| Formula | Symmetry | Functional | Volume [Å³/atom] |
|---|---|---|---|
| tetragonal GaZrGe | I4<sub>1</sub>/amd, No. 141 | DFT-r2SCAN | 18.2 |
| tetragonal SnZrY | I4/mmm, No. 139 | r2SCAN+rVV10 | 26.1 |
| orthorhombic Pt<sub>3</sub>La<sub>2</sub>Si | Pmm2, No. 25 | revTPSS | 21.8 |
| BeCAs2 | I-42d | r2SCANh | 14.2 |
| SrRh4Zn8 | I4/mmm | DFT-r2SCAN | 15.8 |
| Sr3Ga3SbSi2O14 | P321 | DFT-r2SCAN | 13.2 |
| Zn8In8SbP7S8 | P1 | DFT-HSE06 | 23.6 |
| Bi7CuSb24Se48 | Cm | r2SCAN+rVV10 | 28.3 |
| orthorhombic AgLaNaSi<sub>3</sub> | Fmmm, No. 69 | DFT-r2SCAN | 22.3 |
| tetragonal Pd<sub>7</sub>IrSm<sub>8</sub>Sb<sub>16</sub> | I-4m2, No. 119 | DFT-r2SCAN | 24.2 |
| monoclinic RhHg<sub>8</sub>Mg<sub>7</sub>O<sub>16</sub> | C2/m, No. 12 | r2SCANh | 13.1 |
| Pt2Au13 | P-1 | DFT-r2SCAN | 17.2 |